First-principles data

Calculations on rutile hafnium oxide(001) surface (4.8 Å film) with DFT (PBE) yield an electron affinity of 2.1 eV. In the lab, HfO2 (phase not stated) shows an electron affinity of 2.7 eV.
With r2SCAN meta-GGA, we obtain for the (110) surface of stishovite (SiO2) (P42/mnm) (5.9 Å film) an electron affinity of 3.5 eV. As measured, SiO2 (amorphous) has an electron affinity of 0.9 eV (300 K, approximate).
Calculations on V_Te^× (site 7 of 9) in a sheet of Bi5SbTe9 (30-atom cell) with DFT (PBEsol) (remark: doubtful) yield an electron affinity of 4.3 eV.
Calculations on orthorhombic ZrSnS4(110) surface (Imma) (10.2 Å film) with r2SCAN meta-GGA yield an electron affinity of 4.9 eV.
With PBE+U, we obtain for monoclinic TaVO5(010) surface (P21/m) (5.6 Å film) an electron affinity of 4.4 eV.
Calculations on a sheet of GeSb2SeTe3 with DFT (PBE) (remark: doubtful) yield an electron affinity of 4.0 eV.
Calculations on a sheet of BN (Fmm2) (4 layers) with r²SCAN+rVV10 yield an electron affinity of 1.7 eV. In the lab, BN (cubic, F-43m) shows an electron affinity of -0.3 eV.
Calculations on cubic gallium phosphide(110) surface (9.7 Å film) with r2SCAN meta-GGA yield an electron affinity of 4.3 eV. Measurements on the (110) surface of GaP (F-43m) find an electron affinity of 3.45 eV (single crystal, (110) face, cleaved surface, approximate preliminary value, photoemission).